Calculations on Be-alloyed rock-salt MgO containing 3 Be in place of Mg per 16 formula units (single quasi-random supercell, zero stress) with DFT-LDA (remark: not checked against measurements) yield a formation energy from 0.812 MgO (rock salt) + 0.188 BeO (wurtzite) of 258.5 meV per formula unit.